Simulation summary

Task: estimate the r2SCAN+rVV10 shifted to the HSE06 gap result for RbCu2I3 (Cmcm).
Answer: photon energy at which the direct absorption coefficient reaches 1 μm⁻¹ 3.78 eV, calculated offset of the absorption onset above the band gap 0.18 eV, photon energy at which the direct absorption coefficient reaches 10 μm⁻¹ 4.43 eV, linear absorption coefficient (direct transitions, 589 nm) 0.00 per μm and ideal solar cell efficiency for a 0.5 μm thick absorber with direct absorption only 0.5 %

Q: What does DFT-r2SCAN give for hafnium zirconium phosphide (HfZr5P6) (C2/m, no. 12)?
A: The C11 is 250 GPa, the C12 is 73.5 GPa, the C13 is 106 GPa, the C22 is 251 GPa, the C23 is 106 GPa and the C33 is 217 GPa.

Task: estimate the r2SCAN+U result for cesium hexabromouranate(IV) (Fm-3m, no. 225).
Answer: Vzz(Cs) 0.20 ×10²¹ V/m², EFG asymmetry (Cs) 0.31, Cs NQCC (absolute value) 0.017 MHz, highest ν_NQR(Cs) 0.004 MHz, Vzz(Br) 5.67 ×10²¹ V/m² and EFG asymmetry (Br) 0.04

Q: What does DFT-r2SCAN give for intermetallic NiCu3Au2 (Cmmm, no. 65)?
A: The DOS at EF is 0.32 per eV per atom.

Q: What does DFT-r2SCAN give for intermetallic ScAgZnIn (F-43m, no. 216)?
A: The mean Bader atomic volume of scandium is 12.0 Å^3, the mean Bader atomic volume of silver is 22.1 Å^3, the mean Bader atomic volume of zinc is 18.8 Å^3 and the mean Bader atomic volume of indium is 21.3 Å^3.

Q: What does r2SCAN+rVV10 give for Tl4OBrCl (P21/m, no. 11)?
A: The Br 4p electron count per atom (filled states) is 5.3, the DOS-weighted average of E − E_VBM over occupied Br 4p states is -2.04 eV, the Cl 3p electron count per atom (filled states) is 5.4 and the DOS-weighted average of E − E_VBM over occupied Cl 3p states is -2.44 eV.

Task: estimate the DFT-r2SCAN result for calcium palladium bismuth arsenide (Ca3Pd4Bi2As2) (P-3m1, no. 164).
Answer: CIELAB lightness 79, CIE 1976 a* coordinate -3, yellowness (b*) 12 and colour coordinate C* (CIELAB) 13

Q: What does DFT-HSE06 give for yttrium molybdenum nitride (YMoN3) (Pmc21, no. 26)?
A: The calculated E_gap is 1.9 eV.